1. amorphous SiO2 with a surface F coverage of 4.1 nm⁻², etch step (*O)2SiF2 + CF4(g) → (*O)SiF3 + *OCF3 (CF4 breaking the Si-O back bond; once the site has reacted with 1 HF), at the Si that starts bonded to F at 1.56, F at 1.57, O at 1.60 and O at 1.60 Å, whose 1.60 Å bond breaks, 1.45 nm² cell: transition-state theory on HSE06-D3(BJ)//r2SCAN+rVV10 (remark: r2SCAN+rVV10 missed its lab check on barriers; one patch of a glass that a learned potential made; one site of one small amorphous model; the surface is metastable, as it has a lower form) log10 reaction rate (s⁻¹ per free site, from gas, 1 Torr, 25 °C) -54.0, log10 reaction rate (s⁻¹ per free site, from gas, 1 Torr, 250 °C) -30.0, log10 reaction rate (s⁻¹ per free site, from gas, 1 Torr, 600 °C) -17.1, log10 of the rate constant in s⁻¹ for reaction from the adsorbed state at 25 °C -46.0, log10 of the rate constant in s⁻¹ for reaction from the adsorbed state at 250 °C -21.2
2. H-covered Ge(111) with one adatom bound to each topmost Ge, etch step (*Ge)SiH2Cl + HF(g) → *GeH + SiH2ClF(g) (HF breaking the last Si-Ge back bond), 1.25 nm² cell: transition-state theory on HSE06-D3(BJ)//r2SCAN+rVV10 (remark: r2SCAN+rVV10 missed its lab check on barriers) log10 reaction rate (s⁻¹ per free site, from gas, 1 Torr, 25 °C) -20.4, log10 reaction rate (s⁻¹ per free site, from gas, 1 Torr, 250 °C) -10.5, log10 reaction rate (s⁻¹ per free site, from gas, 1 Torr, 600 °C) -5.1, log10 of the rate constant in s⁻¹ for reaction from the adsorbed state at 25 °C -14.4, log10 of the rate constant in s⁻¹ for reaction from the adsorbed state at 250 °C -3.3